At the LDA level, AsPd3Se [#12] (remark: doubtful: it includes the strain energy of another functional's geometry) shows an enthalpy of formation of -0.2 eV/atom.
At the HSE06 level, the (110) surface of intermetallic TaNbNi [#69] (6.3 Å thin film) shows a calculated band gap of 0.0 eV.
According to vdW-DF-cx, Cs2F4O2Os [#12] (remark: doubtful: it includes the strain energy of another functional's geometry) has an enthalpy of formation of -2.3 eV/atom.
At the PBEsol+DMFT level, a Bi_Rh center in barium strontium rhodium oxide BaSr2RhO5 [#71] (on 1 of 4 sublattice sites) shows a max. long-lived d moment (PM state) of 0.040 μ_B and an instantaneous d-shell moment (maximum over sites) of 1.052 μ_B.
According to r²SCAN, intermetallic Ta5Sn [#65] has an electronic density of states near the Fermi level (within about 0.2 eV) of 0.626 states/eV per atom.
At the LDA level, Mn3Cr5Fe3Si5 [R3m] (remark: doubtful: it includes the strain energy of another functional's geometry) shows a ΔH_mix relative to Mn3Fe8Si5 (Pm-3m) and Mn3Cr8Si5 (Pm-3m) of -23.31 meV per atom.
According to r2SCAN+rVV10, a Fe_Pt center in intermetallic PtAuCuIn [#119] (on 1 of 8 sublattice sites) (remark: doubtful) has a total spin moment ms of the cell of 2.76 μ_B.
At the r²SCAN level, AlAs2In5P4 [#6] shows a calculated largest spacing between adjacent energy levels near the Fermi level of 1.005 eV and a calculated E_gap (HOMO-LUMO) of 1.005 eV.